{"formula": "silver subfluoride (Ag₂F)", "sg": "P3̄m1, trigonal", "xc": "r2SCAN meta-GGA", "E_form [eV atom⁻¹]": -0.85, "lab value": "formation enthalpy = -210.9 kJ/mol, or -0.7286 eV/atom (298 K)"}
{"formula": "thorium diselenide", "sg": "P2₁/m, monoclinic", "xc": "rev-vdW-DF2", "mass per unit volume [g cm⁻³]": 8.52, "formation energy ΔEcp relative to the most competing phases [meV per atom]": 12, "lab value": "ThSe2 (orthorhombic, Pnma): density = 8.5 g/cm³ (298 K)"}
{"formula": "AgSiAs", "sg": "R3m, rhombohedral", "xc": "HSE06 hybrid DFT", "calculated VBM–CBM gap [eV]": 1.27}
{"formula": "In₂Si₂Te₃Se₃", "sg": "R3, rhombohedral", "xc": "rev-vdW-DF2", "mass per unit volume [g cm⁻³]": 5.35, "formation energy ΔEcp relative to the most competing phases [meV per atom]": 24}
{"formula": "MnPd₃N", "sg": "Pm3̄m, cubic", "xc": "r2SCAN meta-GGA", "remark": "the magnetic order is undecided", "net magnetization [μB/atom]": 0.00}
{"formula": "InSnSeBr", "sg": "P4/nmm, tetragonal", "xc": "r2SCAN meta-GGA", "hole effective mass in the heaviest direction [m0]": 1.07, "splitting between the top two valence bands at the VBM [eV]": 0.19, "minimum interband spacing to the next-higher band over near-edge electron states [eV]": 0.55, "minimum splitting between the top two valence bands near the VBM [eV]": 0.00}
{"formula": "La2Bi3Te3I9", "sg": "Cm", "xc": "HSE06+D3", "calculated Eg (direct) [eV]": 2.08, "mass per unit volume [g cm⁻³]": 6.14, "formation energy ΔEcp relative to the most competing phases [meV per atom]": 49}
{"formula": "Mg₆PdCu₂", "sg": "I4/mmm, tetragonal", "xc": "r2SCAN meta-GGA", "mass per unit volume [g cm⁻³]": 3.97, "formation energy ΔEcp relative to the most competing phases [meV per atom]": 45, "cohesive energy per atom [eV atom⁻¹]": 2.66, "N(EF) [per eV per atom]": 0.28}